Computed values

Formula; Symmetry; Functional; Remark; net spin moment [μB/atom]
tetragonal platinum(II) oxide; -; HSE06; -; 0.00
LiMgIn₅; P4/mmm; r2SCAN; -; 0.00
bismuth telluride; R3̄m; HSE06+D3; -; 0.00
TlGe3TeI5; P21/m; optB86b-vdW; -; 0.00
BaAlGeH; P3m1; r²SCAN+rVV10; -; 0.00
NaAcO₂; R3̄m; r2SCAN; -; 0.00
ThPa₃Co₄Sn₄; P6̄2m; r2SCAN; -; 0.02
fluorite-type barium fluoride; -; optB86b-vdW; -; 0.00
Pt3CdAl2; P6/mmm; r2SCAN; -; 0.00
Mg₃Pt₃Sn₂Ge; Imm2; r2SCAN; -; 0.00
CdGeP2S6; R3; r²SCAN+D4; -; 0.00
Li₂ScAgB₄; P6̄m2; r²SCAN+rVV10; -; 0.00
CaRhGeH; P-6m2; r2SCAN; -; 0.00
CrGe₂; I4/mmm; r2SCAN; -; 0.00
KBeBr₃; Immm; r²SCAN+rVV10; -; 0.00
ScMgNiIn; F4̄3m; r2SCAN; -; 0.00
ordered Sr₀.₅Ca₀.₅NbO₃; Pmc2₁; r2SCAN; -; 0.00
Si₅N₇; P1̄; r2SCAN; -; 0.00
Heusler LaAu₂In; Fm3̄m; r2SCAN; -; 0.00
Ba2BiO2(AsO4); Cmc21; PBEsol; -; 0.00
Sr₂Mg₂Hg; I4/mmm; r2SCAN; -; 0.00
Pr₂CuIn; Fm3̄m; r2SCAN; "4f moments left out; the magnetic order is undecided"; 0.12
K₂PdPb; Fm3̄m; r2SCAN; the magnetic order is undecided; 0.00
ordered In₀.₂₅Ga₀.₇₅Se₀.₂₅S₀.₇₅; R3m; r²SCAN+rVV10; -; 0.00
NaCaSb; P4/nmm; r²SCAN+rVV10; -; 0.00
NaBi2InO6; P3; r2SCAN; -; 0.00
ZrCu; P21/m; r2SCAN; -; 0.00
SbAsO₃; Pna2₁; r²SCAN+rVV10; -; 0.00
CsGdS2; R-3m; r²SCAN+rVV10; -; 0.00
TaO₂(CNO); C2/m; r²SCAN+rVV10; -; 0.00
K₂Na₃(CN₂)₂(N₃); P1; r2SCAN; -; 0.00
LiAg₃O₂; Ibam; r2SCAN; -; 0.00